Within DFT (r2SCAN), a Ga atom (bonded to 4 O; 3.43 Å from the defect) at an O vacancy (charge +2; the missing O was bonded to 1 In, 1 Ga and 2 Zn; nearest metals Zn at 1.9 Å, Ga at 2.4 Å, Zn at 2.5 Å, In at 2.6 Å and Ga at 3.4 Å) in amorphous form of InGaZnO4 (remark: not checked against measurements; a learned potential made the glass; includes a lasting rearrangement of the glass; without the cell's charged background, about 0.2 eV higher per unit of positive charge; with the core hole its sign may differ) is found to have an initial-state gallium 1s core-electron binding energy minus its mean value in the film without defects of 0.18 eV and an initial-state chemical shift of the Ga 1s XPS binding energy from the same atom's defect-free value of 0.01 eV.